Computed values

- amorphous SiCN:H with a hydrogen content of 39 at.% (simulation cell Si36N22C28H54), reaction Si-CH3 + H2O → Si-OH + CH4 of one molecule with one Si-CH3 bond, at one 1.85 Å bond picked for a low product, with the attacked Si bonded to 2 N and 2 C, and the leaving C to 3 H and 1 Si at angles of 108°, 110° and 114° to the bond, with the molecule beside it, before it reacts: r²SCAN+rVV10 (remark: the glass is a bond-switching model) r(Si_attacked–C_leaving) 1.85 angstrom, separation between the Si under attack and the incoming molecule's O 5.48 angstrom, distance between the attacking molecule's oxygen and the transferring hydrogen 0.97 angstrom, C(leaving)–H(transferred) distance 4.45 angstrom